formula; space group; case; functional; remark; result
Fe₂MnNi₂Pd; P4mm, tetragonal; (110) surface plane, film thickness 5.5 Å; r²SCAN; -; "near-Fermi-level density of states (DOS, window half-width ≈ 0.2 eV) 0.646 states/eV per atom; near-E_F spin polarization -62.46 %; maximum atom-resolved spin moment 4.170 μB"
Bi₂Nb₄Si; -; (100)-oriented film, roughly 10 angstroms thick, using the ordered phase's crystallographic axes, outermost niobium atoms replaced by vanadium; r²SCAN; -; "near-Fermi-level density of states (DOS, window half-width ≈ 0.2 eV) 0.540 states/eV per atom; near-E_F spin polarization -16.72 %; maximum atom-resolved spin moment 1.519 μB"
Au₃CuNi₂Sn₆; P-31m, trigonal; (11-20) surface plane, film thickness 10.7 Å; vdW-DF-cx; doubtful; near-Fermi-level density of states (DOS, window half-width ≈ 0.2 eV) 0.548 states/eV per atom
Co₂CuTi₃; P4/mmm, tetragonal; -; SOGGA; -; "near-Fermi-level density of states (DOS, window half-width ≈ 0.2 eV) 1.180 states/eV per atom; maximum atom-resolved spin moment 0.000 μB"
CoNiPt₄; P4/mmm, tetragonal; (110) surface plane, film thickness 3.8 Å; HSE06; -; "near-Fermi-level density of states (DOS, window half-width ≈ 0.2 eV) 0.446 states/eV per atom; near-E_F spin polarization -30.96 %; maximum atom-resolved spin moment 2.547 μB"
CaNbO3; R3c; -; r²SCAN; -; near-Fermi-level density of states (DOS, window half-width ≈ 0.2 eV) 0.332 states/eV per atom
Ga₂LaPd₂Sc; P-3m1, trigonal; (10-10) surface plane, film thickness 15.4 Å; GGA-PBEsol; -; near-Fermi-level density of states (DOS, window half-width ≈ 0.2 eV) 0.781 states/eV per atom
CaGePt; P-62m, hexagonal; -; rev-vdW-DF2; -; near-Fermi-level density of states (DOS, window half-width ≈ 0.2 eV) 0.430 states/eV per atom